Calculated properties

compound  symmetry  system  functional  remark  result  experiment
tetragonal Cd₃Hg₂Se₅  I-4m2, No. 119  +2% uniaxial deformation along [100]  MS1  doubtful: the gap is so narrow that the bands may be crossed or inverted  calculated bandgap energy 0.1 eV  -
tetragonal Sr₂ZnS₂F₂  P-4m2, No. 115  -  DFT-HSE06  -  volume per atom 19 Å3/atom  -
monoclinic Ga₃AlPSb₃  Cm, No. 8  biaxial ε∥ = -2%, (010) plane  DFT-PBEsol  without LO-TO splitting  highest Γ-point phonon frequency 407 1/cm  -
monoclinic HgBiOS  C2, No. 5  -  MACE-MPA-0 (machine-learned potential)  -  compression modulus 27 GPa  -
LaPdGeP  P4/nmm  -  DFT-r2SCAN  -  mass density 6.737 g/cm³; average nearest-neighbor distance 2.523 Å; unit-cell parameter a 4.224 Å; cell parameter along the c axis 9.639 Å; mean distance between the P site and its first-shell neighbors 2.304 Å  -
monoclinic ZrTiS₆  Pm, No. 6  -  PET-OMat-S+D3(BJ) (machine-learned potential)  without LO-TO splitting  highest Γ-point phonon frequency 550 1/cm  -
rhombohedral ZnO  R3m, No. 160  -  HSEsol  -  calculated direct band gap 2.403 eV  ZnO (wurtzite, P63mc): band gap = 3.4 eV (300 K)
orthorhombic GePtO₄  Cmmm, No. 65  -  DFT-PBEsol  -  E_form -1.1 eV/atom  -
CsRb3Pd2H8  P-4  -  SOGGA  -  effective mass of electrons 1.03 mₑ  -
tetragonal SrGaSi  I4₁md, No. 109  -  DFT-PBEsol  -  calculated bandgap energy 0.0 eV  -
Cs2KCuF6  Fm-3m  -2.4% biaxial strain in the (111) plane, other dimensions held  DFT-HSE06  without LO-TO splitting  highest Γ-point phonon frequency 512 1/cm  -
MoP  P-6m2  +3% shear strain between [0001] and [11-20]  DFT-HSE06  -  electronic DOS in a window of about ±0.2 eV centered on the Fermi energy 0.288 states/eV per atom; Fermi-surface average of vF 7.875 10⁵ m/s; E(ε) − E(0) 7.572 meV per atom; shearing stress (τ) 5.742 GPa  -
InSb3Se3Te3  Pm  -  DFT (LDA)  -  volume per atom 28 Å3/atom  -
tetragonal Ga₂AlBAs₄  I-42m, No. 121  -  DFT-PBEsol  -  effective mass of electrons 0.29 mₑ  -
cubic Fr₂TlInI₆  Fm-3m, No. 225  -  DFT-r2SCAN  -  mass density 5.215 g/cm³; average nearest-neighbor distance 3.266 Å; unit-cell parameter a 12.48 Å; mean distance between the I site and its first-shell neighbors 2.931 Å  -
triclinic Cd₂Mg₃ZnSe₆  P1, No. 1  -  r²SCAN0  -  calculated bandgap energy 3.6 eV  -
orthorhombic BaPd₂Pt₂Ag  Imm2, No. 44  -  DFT-HSE06  -  calculated bandgap energy 0.0 eV  -
rhombohedral BaMg₂Sb₂O₈  R-3, No. 148  -  PET-OMat-S+D3(BJ) (machine-learned potential)  without LO-TO splitting  highest Γ-point phonon frequency 773 1/cm  -
monoclinic Al₂TeSSe  Cc, No. 9  in the Ga₂TeSSe lattice  DFT-PBEsol  -  lowest Γ-point phonon frequency excluding acoustic modes (imaginary reported as negative) 48.65 1/cm; one-third of the trace of the high-frequency dielectric tensor 5.689; isotropically averaged refractive index n(λ → ∞) 2.385  -
cubic TiPdZn₂  F-43m, No. 216  -  RPA@r²SCAN  -  E_form -0.4 eV/atom  -
monoclinic K₄CaSnSe₂Te₂  Pm, No. 6  -  DFT-r2SCAN  -  hole effective mass mh* harmonically averaged over directions 1.592 mₑ  -
hexagonal La₂YLuO₆  P-6m2, No. 187  -  r²SCAN+D3(BJ)  -  one-third of the trace of the high-frequency dielectric tensor 3.409; isotropically averaged refractive index n(λ → ∞) 1.846; double refraction (ne − no) 0.233  -
trigonal VNb₂  P-3m1, No. 164  -  optB88-vdW  -  calculated bandgap energy 0.0 eV  -
tetragonal Pt₅AlGa  P4/mmm, No. 123  -  optB88-vdW  -  electronic DOS in a window of about ±0.2 eV centered on the Fermi energy 0.762 states/eV per atom  -
Ta3W6NbCo2  Immm  -  DFT-r2SCAN  -  electronic DOS in a window of about ±0.4 eV centered on the Fermi energy 0.593 states/eV per atom; electron spin polarization in an energy window around EF 14.03 %; maximum local spin moment 1.704 Bohr magnetons  -
wurtzite ZnS  P63mc  +2.4% uniaxial strain along [11-20]  DFT-PBEsol  -  E(ε) − E(0) 2.737 meV per atom; uniaxial stress (tension positive) 2.150 GPa  -
trigonal GaAl₃N₃Sb  P3m1, No. 156  -  DFT-r2SCAN  -  electronic DOS in a window of about ±0.2 eV centered on the Fermi energy 0.126 states/eV per atom  -
orthorhombic GaAl₃As₃P  Pmm2, No. 25  -  DFT-PBEsol  -  lowest Γ-point phonon frequency excluding acoustic modes (imaginary reported as negative) 72.51 1/cm; direction-averaged lattice contribution to the thermal conductivity at 300 K 29.26 W/(m·K); average lattice thermal conductivity of the isotopically pure crystal at 300 K 29.51 W/(m·K)  -
rhombohedral Li₃AuCl₄  R3m, No. 160  -  PET-OMat-S (machine-learned potential)  -  volume per atom 22 Å3/atom  -
tetragonal SrNbO₃  P4/mbm, No. 127  -  SevenNet-0 (machine-learned potential)  -  energy per atom referenced to the I4/mcm structure 1.11 meV per atom  -
monoclinic CuNiO₂  C2/m, No. 12  biaxial ε∥ = -0.5%, (001) plane  DFT-r2SCAN  doubtful; without LO-TO splitting  highest Γ-point phonon frequency 546 1/cm  -
tetragonal Ba₂SH₂  I4/mmm, No. 139  -  DFT (LDA)  -  E_form -1.2 eV/atom  -